According to r2SCAN+rVV10, the (001) surface of NiTi2O5 (Cmcm) (14.8 Å film) has an electron affinity χ of 3.40 eV.

According to r2SCAN+rVV10, Cr_Zn in wurtzite zinc(II) selenide (#186) (1 out of 18) has a total spin magnetic moment of the cell of 4 μ_B and a largest single-site spin moment (m_max) of 3.608 μ_B.

According to r2SCAN, Pb_Al (site 3 of 4) in In3Al4P6As (#8) (1 out of 12) has a calculated largest gap near EF of 1.064 eV and a calculated highest occupied to lowest unoccupied eigenvalue gap of 0.000 eV.

According to PBEsol, Pt2Ag (#11) has a mean atomic volume of 15.4 Å^3/atom.

According to PET-MAD-S 1.6 (machine-learned potential), Ca2Pd9Sb4 (#164) has a GH of 14.19 GPa, a Young's modulus (Voigt–Reuss–Hill average) of 40.61 GPa, an elastic stiffness c11 of 145.3 GPa, an elastic stiffness c12 of 121.3 GPa, an elastic stiffness c13 of 66.25 GPa and an elastic stiffness c33 of 111.7 GPa.

According to PET-OMat-S (machine-learned potential), BaMgIn3 (#119) has a mean atomic volume of 30.3 Å^3/atom.

At the optPBE-vdW level, V_S[0] in Y2SSe2 (#63) (30-atom supercell) (remark: doubtful: the moment doesn't fit the electron count, so bands are partly filled on this k-mesh) shows a total spin magnetic moment of the cell of 0.745 μ_B and a largest single-site spin moment (m_max) of 0.068 μ_B.

At the HSE06 level, the (010) surface of Sr2LuBiO6 (P21/c) (5.9 Å film) shows a valence band maximum below the vacuum level of 5.77 eV.

At the HSE06 level, a neutral Hf interstitial in HfTiN (C2/m) (36-atom cell) shows a D(E) averaged from about 0.4 eV below to about 0.4 eV above EF of 0.438 states/eV per atom.

According to r2SCAN, F_i[0] in ordered SrHf0.5Ti0.5O3 (#12) (30-atom supercell, referenced to the pure elements) has a defect formation energy of -0.29 eV.

According to r2SCAN+rVV10, cubic antiperovskite copper palladium nitride has a D(E) averaged from about 0.4 eV below to about 0.4 eV above EF of 0.108 states/eV per atom.

At the SevenNet-l3i5 (machine-learned potential) level, the (10-10) surface of Rh7Co2 (P-31m) (7.9 Å film) (remark: not the ground state) shows a surface energy σ of 1.94 J m⁻².